In3BiTe4 [I4/mmm]; r2SCAN; unit-cell edge length a 6.346 angstrom; c-axis length 12.55 angstrom
Ge2Bi2STe4 [R3m, rhombohedral], v_Te^{0} (next to 3 Bi), simulation box of 36 atoms; r2SCAN+rVV10; calculated largest spacing between adjacent energy levels near the Fermi level 0.328 eV; calculated occupied-unoccupied gap 0.328 eV
sodalite-type Ca4Al6O13; WC; calculated largest spacing between adjacent energy levels near the Fermi level 3.978 eV; calculated occupied-unoccupied gap 3.978 eV
CaAg2In (110) [Fm-3m, cubic], t_film = 9.8 Å; r2SCAN; surface energy per unit area 0.71 J/m²